Crystal & Symmetry & Case & Functional & Work function Φ [eV] \\
\hline
U$_{2}$Mo$_{3}$Si$_{4}$ & P2$_{1}$/c & (001) surface, top layer half a layer of Mo, then 2 Si, U, Mo, U, 2 Si, 2 Mo and 2 Si & r2SCAN & 3.99 \\
Th$_{2}$Tl & I4/mcm & (110) surface, top layer Th, then 2 Tl & r2SCAN & 3.13 \\
YMg2Pt & Cmcm & (010) surface, ending in Y over 2 Mg & r2SCAN & 2.91 \\
Y$_{3}$Mg$_{3}$IrPdCu & P-6 & (0001) surface, top layer Mg$_{3}$IrPd, then Y$_{3}$Cu & r2SCAN & 3.58 \\
Ti$_{5}$Si & R32 & (0001) surface, top layer 3 Ti, then Ti & r2SCAN & 4.49 \\
Fe$_{5}$Co & P-3m1 & (11-20) surface, top layer Fe$_{5}$Co, then Fe$_{5}$Co & r2SCAN & 4.92 \\
AsTeSe4 & C2/m & (11-1) surface, ending in Se over Se and Se & r²SCAN+rVV10 & 5.12 \\
ScNb$_{4}$C$_{4}$ & I4/m & (101) surface, top layer Nb, then C and Nb & r2SCAN & 3.29 \\
C1b MnPtSn & - & (100) surface, top layer MnSn, then Pt & r2SCAN & 4.10 \\
L12 Ni$_{3}$Si & - & (100) surface, top layer 2 Ni, then NiSi & r2SCAN & 4.93 \\
YCuSb$_{2}$ & P4/nmm & (100) surface, top layer YCuSb$_{2}$, then YCuSb$_{2}$ & r2SCAN & 4.23 \\
W$_{2}$NiP$_{3}$ & C2/m & (20-1) surface, top layer P, then W & r2SCAN & 5.18 \\
spinel-type Fe$_{2}$AlO$_{4}$ & - & (100) surface, top layer half a layer of Fe$_{2}$O$_{4}$, then Al & r2SCAN & 6.51 \\
ScRuGa & Imma & (011) surface, ending in half a plane of Sc over RuGa2 & r2SCAN & 3.14 \\
L12 ScAl$_{3}$ & - & (111) surface, top layer ScAl$_{3}$, then ScAl$_{3}$ & r2SCAN & 4.37 \\
Sr$_{2}$BiIrO$_{6}$ & P2$_{1}$/c & (001) surface, top layer 2 O, then BiIr & r2SCAN & 4.63 \\
La3Ag4Si4 & Immm & (114) surface, ending in Si over Si and LaAg & r2SCAN & 3.65 \\
Sr$_{2}$GeN$_{2}$ & P4$_{2}$/mbc & (110) surface, top layer Ge, then Sr & r2SCAN & 2.66 \\
Sc$_{4}$TiN$_{4}$ & I4/m & (101) surface, top layer Sc, then N, Sc and N & r2SCAN & 2.84 \\
LaNi$_{4}$Si & Cmmm & (010) surface, top layer Ni, then 2 Ni & r2SCAN & 5.00 \\
CuAuSn & I4/mmm & (101) surface, ending in Sn over Au & r2SCAN & 4.38 \\
CaGaSn & P6$_{3}$/mmc & (10-10) surface, top layer half a layer of Ca, then GaSn & r2SCAN & 3.27 \\
Bi2Pt2O7 & Fd-3m & (110) surface, ending in 2 O over BiPt & r2SCAN & 5.18 \\
LaScCu2Si2 & P-3m1 & (0001) surface, ending in half a plane of La over Si & r2SCAN & 2.05 \\
SrPdP & P6$_{3}$/mmc & (10-10) surface, top layer P (out of PdP), then Pd (out of PdP) and 2 Sr & r2SCAN & 4.77 \\
Sr$_{2}$Au$_{3}$InGe$_{4}$ & P-4m2 & (001) surface, top layer half a layer of Ge, then AuIn & r2SCAN & 4.43 \\
SrAlSi & P-6m2 & (10-11) surface, ending in Si over Sr & r2SCAN & 3.61 \\
cubic Laves phase YAl$_{2}$ & - & (111) surface, top layer 3 Al, then Y & r2SCAN & 4.43 \\
CaPt4Au & F-43m & (111) surface, ending in Ca over Pt & r2SCAN & 3.27 \\
tetragonal La$_{4}$Ni$_{3}$O$_{10}$ & - & (103) surface, top layer O, then NiO & r2SCAN & 4.72 \\
Sc4As3Se & Cmmm & (201) surface, ending in Sc4As3Se over Sc4As3Se & r2SCAN & 3.66 \\
L10 TiGa & - & (101) surface, top layer TiGa, then TiGa & r2SCAN & 4.36 \\